DFT results

AlC4Ti8 (I4/m, no. 87); DFT-r2SCAN; bulk modulus 154 GPa
Al2Fe3Ge (P63/mmc, no. 194); DFT-r2SCAN; bulk modulus 143 GPa
Cl3O3PSn (P-1, no. 2); DFT-r2SCAN; bulk modulus 5 GPa
BeFeMnO4 (Pnma, no. 62); r2SCAN+U; bulk modulus 192 GPa
CrTiO4 (P21/c); DFT-r2SCAN; bulk modulus 247 GPa
F4FeLi2 (Fdd2, no. 43); r2SCAN+U; bulk modulus 71 GPa
K3As (P63/mmc); r2SCAN+rVV10; bulk modulus 15 GPa
AlCrGa2Ru4 (P4/mmm, no. 123); DFT-r2SCAN; bulk modulus 211 GPa
Mn5NiSi6 (P21); DFT-r2SCAN; bulk modulus 186 GPa
FeGeNi (P63/mmc, no. 194); DFT-r2SCAN; bulk modulus 170 GPa
Mg3MoN4 (C2, no. 5); DFT-r2SCAN; bulk modulus 158 GPa
CFe2SiY (Cmcm, no. 63); DFT-r2SCAN; bulk modulus 142 GPa
NiO2Rb (P-1, no. 2); DFT-r2SCAN; bulk modulus 56 GPa
BaCe2N2O2 (R-3m, no. 166); DFT-r2SCAN; bulk modulus 133 GPa
O1-NiO2 (P-3m1); DFT-r2SCAN; bulk modulus 64 GPa
KMoO2 (P-1, no. 2); DFT-r2SCAN; bulk modulus 116 GPa
Pd3Te2 (Ia-3d, no. 230); DFT-r2SCAN; bulk modulus 101 GPa
BaFe2O3(OH)2·9H2O (P-1, no. 2); r2SCAN+rVV10; bulk modulus 27 GPa
CaCr3O4 (Pm-3n, no. 223); r2SCAN+U; bulk modulus 160 GPa
antiperovskite Mg3NSb; r2SCAN+rVV10; bulk modulus 88 GPa
F3O6P3 (R3m, no. 160); r2SCAN+rVV10; bulk modulus 15 GPa
Co6MgP4 (P-6m2, no. 187); DFT-r2SCAN; bulk modulus 213 GPa
Cu2Mn2Ni (P42/m, no. 84); DFT-r2SCAN; bulk modulus 131 GPa
AsCs3F9InMn3 (I-42m, no. 121); DFT-r2SCAN; bulk modulus 65 GPa